First-principles data

Compound  Space group  Case  experimental value  Functional  Remark  Result
B2 H1 Li1 Mg1  R3m  -  -  GGA-PBEsol  -  computed bandgap energy 0.00 eV
Re4 Ta3 Ti1  Im$\bar{3}$m  -  -  r2SCAN, with independent particles  -  extinction coefficient k of the film at 365 nm 2.81; refractive index n of the film at 365 nm 3.94
Bi12 O20 Ti1  I23  carriers: electrons  -  HSE06 with spin-orbit coupling where it matters, over all directions  -  electron effective mass 0.97 m₀
Cs2 Ge1 O4 Sr1  P2$_{1}$/m  -  -  r2SCAN meta-GGA  -  ε$_{∞}$ (r2SCAN) 3.01
PtGa2O5  C2/m  temperature: 300  -  HSE06 hybrid DFT  -  highest principal lattice thermal conductivity at 300 K from the Peierls–Boltzmann equation with the HSE06 hybrid functional 33.70 W m-1 K-1; average lattice thermal conductivity without isotope scattering at 300 K from the Boltzmann transport equation using HSE06 18.63 W m-1 K-1; fraction of the scattering of heat-carrying phonons arising from four-phonon (4ph) processes in an HSE06 Boltzmann transport calculation at 300 K 4.0 %; phonon mean-free-path at a normalised accumulated thermal conductivity of 0.5 at 300 K (Peierls–Boltzmann equation, HSE06) 66.3 nm; 300 K lattice thermal conductivity (LTC) along a from the Peierls–Boltzmann equation using HSE06 6.52 W m-1 K-1; κ$_{lat}$ along the b axis at 300 K from the phonon Boltzmann equation in HSE06 33.70 W m-1 K-1
Sr2AlSiO6  Fm-3m  -  -  r2SCAN meta-GGA  -  D$_{calc}$ 5.23 g/cc; energy relative to the most stable decomposition products 169 meV atom⁻¹; crystal binding energy relative to isolated atoms 5.87 eV per atom; D(E$_{F}$) 0.40 per eV per atom
Hg1 Te4  P3$_{1}$21  temperature: 300, bands: hse06, carriers: electrons, doping: 19  -  AMSET without the carriers' screening of phonons (r2SCAN's bands fitted to HSE06's, with spin-orbit coupling)  -  n-type carrier mobility at 300 K computed with AMSET 46 cm2/V·s; electron mobility μ$_{e}$ at 300 K along the second-highest-mobility axis (AMSET) 59 cm2/V·s; relative contribution of polar optical phonons to electron scattering in the pure crystal at 300 K 91 %; 1/τ$_{POP}$ (electrons, pure crystal, 300 K) 46.4 per ps; electron mobility at n = 10¹⁹ cm⁻³ and 300 K (AMSET) 41 cm2/V·s; AMSET n-type conductivity at 300 K for n = 10¹⁹ cm⁻³ 66 S/cm
Cd1 Ga4 N4 O1  P3m1  -  -  r2SCAN meta-GGA  -  magnetic moment 0.00 μ_B/atom
Ag1 N1 Se1 Th1  P4/nmm  -  -  r2SCAN meta-GGA  -  formation energy per atom -1.45 eV per atom
Ag1 Al4 K2 Na1 S8  P2$_{1}$/c  temperature: 300  -  Boltzmann equation in PET-MAD, on a structure that the potential relaxed and DFT didn't  -  mean lattice thermal conductivity κ$_{L}$ at 300 K (BTE, machine learning potential) 0.71 W m-1 K-1; largest principal value of the lattice thermal conductivity tensor at 300 K (machine learning interatomic potential, phonon BTE) 0.81 W m-1 K-1; lattice contribution to the thermal conductivity at 300 K, minimized over direction (Boltzmann equation, ML interatomic potential) 0.56 W m-1 K-1; MLIP-based Boltzmann-transport lattice thermal conductivity anisotropy (highest/lowest direction) at 300 K 1.45; orientation-averaged phonon thermal conductivity at 300 K excluding phonon-isotope scattering (BTE with MLIP force constants) 0.71 W m-1 K-1; mean relative phonon linewidth at 300 K (BTE, machine-learning potential) 4.78 %
N4 O1 Ti4  I4/m  spin-orbit: if heavy  -  r2SCAN meta-GGA  -  lowest principal value of ρ$_{e}$-ph at 300 K from r2SCAN with any correction for spin-orbit interaction 16.05 μΩ cm; maximum-to-minimum directional resistivity ratio from r2SCAN with any spin-orbit coupling correction 3.15; Ziman resistivity ρ$_{e}$-ph at T = 77 K (r²SCAN plus SOC correction, if any) 1.76 μΩ cm; phonon-limited TCR at 300 K 0.473 % per K; electron Drude lifetime τ$_{D}$ at T = 300 K from r2SCAN, with spin–orbit correction if any 8.5 fs; plasma frequency (r2SCAN, with any SOC correction) 4.42 eV
As4 Na6 Ni1 W1  I222  -  -  r2SCAN+rVV10  -  average volume per atom 22.2 Å³/atom
Bi1 Ir6 Sn5  P$\bar{6}$2m  -  -  r2SCAN meta-GGA  -  D$_{calc}$ 13.71 g/cc; energy relative to the most stable decomposition products 30 meV atom⁻¹; crystal binding energy relative to isolated atoms 5.30 eV per atom; D(E$_{F}$) 0.37 per eV per atom
Cs2SbBr6  Fm-3m  -  -  r2SCAN+rVV10  -  D$_{calc}$ 4.60 g/cc; energy relative to the most stable decomposition products -32 meV atom⁻¹; crystal binding energy relative to isolated atoms 2.80 eV per atom; D(E$_{F}$) 0.38 per eV per atom
4H-aluminium nitride  P6$_{3}$mc  -  AlN (wurtzite, P63mc): refractive index 2.1 (at 555 nm, 300 K)  r2SCAN, of the electrons alone, at long wavelengths  -  n$_{max}$ − n$_{min}$ 0.024; optical refractive index 2.059
Ag1 Al1 Te4 Zn2  I$\bar{4}$2m  -  -  AMSET without the carriers' screening of phonons (r2SCAN's bands fitted to HSE06's, with spin-orbit coupling)  -  Fröhlich scattering fraction for holes in the impurity-free crystal at 600 K 94 %; AMSET p-type PF_best/PF_worst at 600 K and the optimal doping for the best axis 1.0; (S²σ)_max for hole doping along the highest-PF axis (AMSET, T = 600 K) 15.1 μW/(cm K²); hole conductivity σ$_{p}$ from AMSET (10¹⁹ holes/cm³, 600 K) 45 S/cm; AMSET-calculated mobility at 600 K for a hole concentration of 10¹⁹ cm⁻³ 28 cm2/V·s
löllingite (iron diarsenide)  -  (010) slab, ISPIN = 1  -  r2SCAN meta-GGA  -  E$_{surf}$ 1.41 J m⁻²
Cu1 Ge3 Si1  P$\bar{3}$m1  -  -  SCAN  -  D$_{calc}$ 5.26 g/cc; D(E$_{F}$) 0.09 per eV per atom
Ir1 P2 Rh1 Te2  P2$_{1}$  temperature: 300  -  Boltzmann equation in PET-MAD, on a structure that the potential relaxed and DFT didn't  -  fractional contribution of the wave-like channel to κ$_{ph}$ at T = 300 K from the BTE using a machine-learning potential (MLP) 0.16 %; 4-phonon scattering normalised by total scattering for heat-transporting modes at 300 K (phonon Boltzmann equation, MLFF) 2.8 %; thermal-conductivity-weighted median phonon mean free path at 300 K from the BTE with a machine-learning interatomic potential 125.9 nm; a-axis lattice thermal conductivity at 300 K (BTE, machine-learned potential) 22.07 W m-1 K-1; phononic thermal conductivity κ$_{ph}$ parallel to the crystallographic b axis at 300 K from the BTE with a machine learning potential (MLP) 26.97 W m-1 K-1; κ$_{L}$ along c at 300 K (MLIP-BTE) 24.65 W m-1 K-1
Sc6WO12  R-3  (0001) surface  -  r2SCAN meta-GGA  -  E$_{vac}$ − E$_{VBM}$ 8.04 eV
Ca2YN2  R-3m  -  -  r2SCAN meta-GGA  -  magnetic moment 0.00 μ_B/atom
TaNbPo4Te2  Amm2  -  -  r2SCAN+rVV10  -  formation energy per atom -0.23 eV per atom
Bi1 S3 Sb1  Pnma  -  -  r2SCAN+D4  -  average volume per atom 25.0 Å³/atom
As1 C1 F7 O1  P2$_{1}$/m  -  -  rev-vdW-DF2  -  formation energy per atom -1.90 eV per atom
I8 Li7  C2  -  -  r2SCAN, of the electrons alone, at long wavelengths  -  n$_{max}$ − n$_{min}$ 0.136; optical refractive index 1.784
Ba4Ge4O11  Pmc21  -  -  r2SCAN meta-GGA  -  computed bandgap energy 0.51 eV
B1 Hf5 Si3  P6$_{3}$/mcm  -  -  GGA-PBEsol  -  D$_{calc}$ 11.12 g/cc; energy relative to the most stable decomposition products 66 meV atom⁻¹; D(E$_{F}$) 0.61 per eV per atom
NiSnSe  P213  -  -  HSE06 hybrid DFT  -  computed bandgap energy 0.00 eV
CoSc6N4  I4/mmm  -  -  r2SCAN meta-GGA  the magnetic order is undecided  magnetic moment 0.03 μ_B/atom
Mn1 O6 Pd1 Pt2  Cmmm  temperature: 300  -  HSE06 hybrid DFT  -  fraction of the scattering of heat-carrying phonons arising from four-phonon (4ph) processes in an HSE06 Boltzmann transport calculation at 300 K 8.3 %; phonon mean-free-path at a normalised accumulated thermal conductivity of 0.5 at 300 K (Peierls–Boltzmann equation, HSE06) 166.4 nm
As1 B1 O3  Fdd2  -  -  r2SCAN meta-GGA  -  D$_{calc}$ 3.36 g/cc; crystal binding energy relative to isolated atoms 5.40 eV per atom
F6 Mn2 Ni1  R3  -  -  r2SCAN+U  -  average volume per atom 13.5 Å³/atom